DFT results

According to DFT-PBEsol, a neutral Sn vacancy in Ti6PtSn (Pm-3) (32-atom cell) has a DOS near E_F (about ±0.4 eV) of 1.276 states/eV per atom.

At the DFT-PBEsol level, InZnVF₆ (P312) shows a V/N of 15.9 Å³/atom.

At the revTPSS level, a gallium-for-germanium substitution in Cu₅Ge (R32) (site fraction 1/4) shows a DOS near E_F (about ±0.4 eV) of 0.281 states/eV per atom.

At the DFT-HSE06 level, the Ba₅Mg₄In₄ (101) surface (C2/m) (9.4 Å thick) (remark: doubtful: the cells may differ in a second way, such as a distortion that only some of them made, so their differences needn't come from the stated change) shows a DOS near E_F (about ±0.2 eV) of 0.506 states/eV per atom.

According to r2SCAN+D3(BJ), an arsenic-for-sulfur substitution in Sb₂SSe₂ (R3m) (site fraction 1/7) (remark: doubtful) has a cell parameter along the c axis of 28.61 Å.

At the DFT-r2SCAN level, AuSi₇C₈ (Cm) (dopants close together) shows a lattice parameter along the a axis of 10.38 Å, a lattice parameter b of 12.39 Å, a cell parameter along the c axis of 7.456 Å and a shortest Au···Au pair distance d_min of 2.836 Å.

At the optB88-vdW level, Zr2In (P63/mmc) shows an enthalpy of formation of -0.25 eV atom⁻¹.

According to DFT-r2SCAN, a neutral lanthanum monovacancy in LaYAgAl (F4̄3m) (simulation box of 32 atoms) has a DOS near E_F (about ±0.4 eV) of 0.760 states/eV per atom.

At the HSEsol level, the SnSi₆C (010) surface (Cm) (5.5 Å thick) shows an IP of 5.15 eV.

According to DFT-PBEsol, SrAuBi2 (P4/nmm) has a bulk modulus K of 46 GPa.

According to DFT-HSE06, a germanium-for-antimony substitution (next to 1 Al and 3 In) in InAl₅P₄Sb₂ (P3m1) (site fraction 1/6) (remark: doubtful: it includes the strain energy of another functional's geometry) has an energy of substitution of 0.02 eV.

At the HSE03 level, a zinc-for-molybdenum substitution (site 1 of 2) in MoN (molybdenum mononitride) (P31c) (site fraction 1/24) shows a DOS near E_F (about ±0.4 eV) of 0.299 states/eV per atom.